When BAlAsSb [P3m1] is calculated with PET-MAD-S 1.6 (machine-learned potential), the enthalpy of formation is 0.26 eV/atom.

We ran r2SCAN+D4 on Si substituting for N in BN [F-43m] (1 in 27) (remark: doubtful) and found that its total spin magnetic moment of the cell is 0.999 μ_B.

When a neutral Se vacancy in a sheet of HfSSe (36-atom cell, from the pure elements) is calculated with AM05 (remark: doubtful: it includes the strain energy of another functional's geometry), the ΔE_f is 3.13 eV.

When ordered TiSi0.5Ge0.5 [C2/m] is calculated with DFT (LDA), the near-Fermi-level density of states (DOS, window half-width ≈ 0.2 eV) is 0.512 states/eV per atom, the ⟨v_F⟩ is 3.521 10⁵ m/s, the G_Hill is 62.29 GPa, the Hill Young's modulus E_H is 162.6 GPa, the Voigt-Reuss-Hill Poisson ratio ν_VRH is 0.305 and the polycrystalline longitudinal sound velocity is 6.295 km/s.